Formula, Space group, Case, Method, Computed band gap [eV]
Ti3VSi2Ge2, Pmmm, at 4 GPa, AM05, 0.00
Mg2ScPO2, I4/mmm, -, PBEsol, 0.00
Y2HfSiO7, Cm, +1% uniaxial strain along [001], PBE0@PBE, 7.25
Cd4Se3S, P-43m, -, HSE06@PBE, 1.39
TaHfC2, P4/mmm, on the lattice of TaNbC2, r2SCAN, 0.00
MgZr₂N₃I, P4/mmm, -, PBE, 0.00
Li4NCl, P-6m2, -, vdW-DF, 1.25
HfZrTiGeO₈, I-4, "(001) biaxial strain, ε_∥ = +3%, ε_⊥ = 0", PBE, 2.97
GeScGaTe4, R3m, on the lattice of GeScSbTe4, LDA, 0.00
ordered Cd₀.₅Mg₀.₅S₀.₅Se₀.₅, P3m1, +0.5% [1-100] uniaxial strain, HSE06, 2.16
RhIr₃O₈, Cmmm, "(001) biaxial strain, ε_∥ = +2%, ε_⊥ = 0", LDA, 0.00
Au4Al5Ga3, P-43m, -, PBEsol, 0.00